{"compound": "Mg1 Mn1 O4 Sc1", "space_group": "R3m, rhombohedral", "method": "r2SCAN+U", "remark": "the magnetic order is undecided", "maximum local magnetic moment [Bohr magnetons]": 3.21, "saturation magnetization [T]": 0.00}
{"compound": "chromium monoarsenide", "space_group": "P4/nmm, tetragonal", "lab value": "CrAs (zincblende, F-43m): saturation moment per atom = 1.5 μB (film, 300 K, epitaxial on GaAs(001), field in plane, SQUID magnetometry)", "method": "r2SCAN+rVV10", "remark": "the magnetic order is undecided", "magnetization M [μB/atom]": 0.00}
{"compound": "H4 Ni1 Ta3", "space_group": "R3c, rhombohedral", "method": "r²SCAN", "magnetization M [μB/atom]": 0.00}
{"compound": "S2 Sc2 Se1", "space_group": "Fddd, orthorhombic", "method": "HSE", "computed VBM–CBM gap [eV]": 1.53}
{"compound": "CuMnVI6", "space_group": "P-1", "method": "r2SCAN+U+rVV10", "ρ_calc [g/cc]": 5.05}
{"compound": "SrMn3HfN5", "space_group": "P4/nmm", "method": "r²SCAN", "ρ_calc [g/cc]": 5.81, "formation energy ΔEcp relative to the most competing phases [meV per atom]": 283, "cohesive energy per atom [eV per atom]": 4.90, "density of states at the Fermi energy [per eV per atom]": 0.09}
{"compound": "O3 Ta2", "space_group": "P4/m, tetragonal", "method": "r²SCAN", "magnetization M [μB/atom]": 0.00}
{"compound": "Co1 Ir2 Mn1", "space_group": "I4/mmm, tetragonal", "method": "r²SCAN", "computed VBM–CBM gap [eV]": 0.00}
{"compound": "Ti2Nb3C", "space_group": "I4/mmm", "method": "r²SCAN", "formation energy [eV per atom]": -0.13}
{"compound": "Fe5 Gd1 Ti4", "space_group": "P4/m, tetragonal", "method": "r²SCAN", "V/N [A^3/atom]": 15.0}
{"compound": "Zr5Se8", "space_group": "Cm", "method": "r2SCAN+rVV10", "magnetization M [μB/atom]": 0.00}
{"compound": "Cu1 Ni1 O2", "space_group": "Cmcm, orthorhombic", "method": "r2SCAN+U", "formation energy [eV per atom]": -1.00}